When In<sub>2</sub>WO<sub>4</sub> (#19) is calculated with r²SCAN+rVV10, the calculated density is 6.09 g cm⁻³, the formation energy with respect to competing phases is 141 meV/atom and the cohesive energy per atom is 5.27 eV/atom.
When CaBe<sub>2</sub>N<sub>2</sub> (#140) is calculated with DFT-r2SCAN, the calculated density is 2.73 g cm⁻³, the formation energy with respect to competing phases is -94 meV/atom and the cohesive energy per atom is 5.12 eV/atom.
We ran DFT-PBEsol on RbHf<sub>3</sub>TiN<sub>5</sub> (#160) and found that its calculated density is 9.77 g cm⁻³, its formation energy with respect to competing phases is 47 meV/atom and its DOS(E<sub>F</sub>) is 0.16 per eV per atom.
When KLiTa<sub>2</sub>W<sub>16</sub>Se<sub>6</sub>S<sub>30</sub> (#164) is calculated with r²SCAN+rVV10, the calculated density is 6.93 g cm⁻³, the formation energy with respect to competing phases is 8 meV/atom and the cohesive energy per atom is 5.62 eV/atom.
When Ca<sub>2</sub>ZnGe<sub>2</sub>O<sub>7</sub> (#113) is calculated with DFT-r2SCAN, the calculated density is 4.10 g cm⁻³, the formation energy with respect to competing phases is 29 meV/atom and the cohesive energy per atom is 5.13 eV/atom.
We ran DFT-r2SCAN on Sc3CO2 (P-3m1) and found that its calculated density is 4.23 g cm⁻³, its formation energy with respect to competing phases is 77 meV/atom, its cohesive energy per atom is 6.71 eV/atom and its DOS(E<sub>F</sub>) is 0.25 per eV per atom.
We ran r²SCAN+rVV10 on Ba<sub>4</sub>GeTe<sub>2</sub> (#122) and found that its calculated density is 5.30 g cm⁻³, its formation energy with respect to competing phases is 13 meV/atom and its cohesive energy per atom is 4.03 eV/atom.
When Ti<sub>2</sub>MnCo (#225) is calculated with DFT-r2SCAN, the calculated density is 6.75 g cm⁻³, the formation energy with respect to competing phases is 19 meV/atom, the cohesive energy per atom is 4.60 eV/atom and the DOS(E<sub>F</sub>) is 0.28 per eV per atom.
We ran DFT-r2SCAN on TaBC (#63) and found that its calculated density is 12.06 g cm⁻³, its formation energy with respect to competing phases is 261 meV/atom, its cohesive energy per atom is 7.60 eV/atom and its DOS(E<sub>F</sub>) is 0.19 per eV per atom.
When Ta<sub>6</sub>MoN<sub>7</sub> (#174) is calculated with DFT-r2SCAN, the calculated density is 14.23 g cm⁻³, the formation energy with respect to competing phases is 38 meV/atom, the cohesive energy per atom is 7.41 eV/atom and the DOS(E<sub>F</sub>) is 0.14 per eV per atom.
We ran DFT-r2SCAN on Na<sub>15</sub>Ag(CN<sub>2</sub>)<sub>8</sub> (#8) and found that its calculated density is 2.51 g cm⁻³, its formation energy with respect to competing phases is 31 meV/atom and its cohesive energy per atom is 4.43 eV/atom.
We ran DFT-r2SCAN on ZrWC2 (P63/mmc) and found that its calculated density is 10.88 g cm⁻³, its formation energy with respect to competing phases is 25 meV/atom, its cohesive energy per atom is 7.79 eV/atom and its DOS(E<sub>F</sub>) is 0.03 per eV per atom.